Calculated properties

trigonal V7S8 (space group P3_121) by r2SCAN => net spin moment 0.07 μB/atom
monoclinic Ca3Pa2MgP6 (space group C2/m) by HSE06 => theoretical band gap 1.47 eV
hexagonal Y8CuAl3 (space group P6_3mc) by r2SCAN => volume 26.4 Å³ per atom
tetragonal Cs2PbCrBr6 (space group I4/mmm) by r2SCAN+U+rVV10 => minimum Cr–Br interatomic distance 2.53 Å, minimum Pb–Br interatomic distance 2.94 Å, minimum Cs–Br interatomic distance 3.94 Å
trigonal CaLa3Al8 (space group P3m1) by r2SCAN => volume-normalized absorption cross section of a small nanosphere in water (400–700 nm) 13 μm²/μm³, volume-normalized absorption cross section of a small nanosphere in water (700–1350 nm) 4.3 μm²/μm³
C14H18CuIN4S2 (space group C2/c) by r2SCAN+rVV10 => conduction-band effective mass 17.00 mₑ
tetragonal K2CaMgBi2 (space group P-4m2) by r2SCAN+rVV10 => Bader volume averaged over K sites 25.8 Å³, Bader volume averaged over Ca sites 15.9 Å³, Bader volume averaged over Mg sites 10.5 Å³, Bader volume averaged over Bi sites 69.8 Å³
YInTe2 (space group Amm2) by r2SCAN+rVV10 => mean atoms-in-molecules (AIM) charge on Y 1.76 e, mean atoms-in-molecules (AIM) charge on In 0.31 e, mean atoms-in-molecules (AIM) charge on Te -1.04 e